Calculations on the (102) surface of Ag2GaBSe4 in I-4 with r2SCAN yield a surface energy per unit area of 0.3 J/m².

With r2SCAN, we obtain for Ba2LaCu3O7 in Pmmm a calculated energy band gap of 0.0 eV.

Calculations on ScInO3 in Ibca, No. 73 with HSE06 yield a calculated minimum vertical gap between the valence and conduction bands of 4.23 eV and a calculated electronic band gap Eg with SOC included of 4.17 eV.

With r2SCAN, we obtain for Zr2NbCo4Ge2Si2 in Immm a calculated energy band gap of 0.0 eV.